Calculated properties

* added Al atom in a-Na₂Si₂O₅, q = 0, cell-to-cell mean: r²SCAN (remark: a learned potential made the glass; charge or spin leaves the guest in some cells) Bader atomic charge of Al at the migration starting point 2.59 e, total spin moment at the initial state (IS) of the hop 1 μ_B, nearest-neighbor distance of Al in the initial state of migration 1.75 Å, E_strain(IS) of the amorphous host, migration 11.41 eV
* the gas-phase ligand exchange MoO2Br2 + BCl3 → MoO2BrCl + BBrCl2: ωB97M-V//ωB97X-D3(BJ) κ_Eck at 100 °C for the highest-lying TS 1, κ_Eck at 200 °C for the highest-lying TS 1, κ_Eck at 300 °C for the highest-lying TS 1, κ_Eck at 400 °C for the highest-lying TS 1